formula & space group & theory & result & observed \\
\hline
silver gallium sulfide AgGaS$_{2}$ & R3m, No. 160 & HSE06@PBE & theoretical band gap 1.49 eV & AgGaS2 (I-42d): band gap = 2.73 eV \\
wurtzite CdTe & P6$_{3}$mc, No. 186 & PBEsol & elastic constant C13 28.21 GPa; elastic constant C33 71.29 GPa; elastic constant C44 11.82 GPa; Poisson's ratio (Hill average) 0.351; longitudinal speed of sound in a polycrystal 3.216 km/s; transverse speed of sound in a polycrystal 1.540 km/s & CdTe (F-43m): longitudinal speed of sound = 3.08 km/s; CdTe (zincblende, F-43m): Poisson's ratio = 0.41, transverse speed of sound = 1.7 km/s (300 K) \\